First-principles data

Compound & Case & Functional & Result \\
\hline
first intermediate in the aqueous cleavage of the Ge-O bond of Ge(OH)F2-OSiH3 (a cluster model of SiGe's oxide) by OH⁻ & 3 further explicit waters, etchant at 1 mol/L, associative path; at this point: adduct & B3LYP-D4/C-PCM & Ge–O distance to the leaving group 1.790 angstrom \\
first transition state in the aqueous cleavage of the Ge-O bond of Ge(OH)3-OSiH3 (a cluster model of SiGe's oxide) by H3PO4 & 2 further explicit waters, etchant at 1 mol/L, associative path; at this point: Ge-O forms & B3LYP-D4/C-PCM & Ge–O distance to the leaving group 1.782 angstrom; absolute value of the imaginary frequency 66 cm⁻¹; internuclear distance of the nascent Ge–O bond 2.559 angstrom; angle between the forming bond and the leaving-group bond 176 deg \\